copper silver gallium bromide (CuAgGa₂Br₈) in C2, no. 5, at 6 gigapascals | B3PW91 | theoretical bandgap 3.72 eV
Pb2ZnSSe2 in Imm2 | HISS+SOC | theoretical bandgap 1.56 eV
NaIrS2 in R-3m | HISS+SOC | theoretical bandgap 2.87 eV
Mo₂SSe₂Te in R3m, no. 160, biaxially strained by +1.2% in the (0001) plane | DFT (PBEsol) | theoretical bandgap 0.25 eV
lutetium niobate (LuNbO₄) in C2/m, no. 12 | hybrid DFT (HSE06) | theoretical bandgap 4.90 eV
YO2 in Immm, on the lattice of LaO2 | SOGGA11-X | theoretical bandgap 6.69 eV
intermetallic Ti₂W₃ in R3̄m, no. 166 | SG4 | theoretical bandgap 0.00 eV
Pb5S4Te in R-3m | DFT (r2SCAN) | theoretical bandgap 0.75 eV
yttrium iron gallium carbide (YFe₂Ga₂C) in P4/mmm, no. 123 | HISS | theoretical bandgap 0.00 eV
intermetallic Hf₄RhZn in P4/mmm, no. 123 | hybrid DFT (HSE06) | theoretical bandgap 0.00 eV
indium aluminum antimonide (In₃AlSb₄) in P3m1, no. 156 | hybrid DFT (HSE06) | theoretical bandgap 0.70 eV
SnWSSe₃ in P3m1, no. 156, cell parameters taken from TiWSSe₃ | hybrid DFT (HSE06) | theoretical bandgap 0.00 eV
scandium indium gallium oxide (Sc₂InGaO₆) in P3̄m1, no. 164, at 1.5 gigapascals | hybrid DFT (HSE06) | theoretical bandgap 3.85 eV
Al2In2PAsSb2 in Cm | PBEsol+D3(BJ) | theoretical bandgap 0.00 eV
Y2Sc2AlN5 in R3m, -2% uniaxial strain along [1-100] | EV93 | theoretical bandgap 0.34 eV
zirconium niobium nitride (Zr₃NbN₂) in Amm2, no. 38 | TPSS | theoretical bandgap 0.00 eV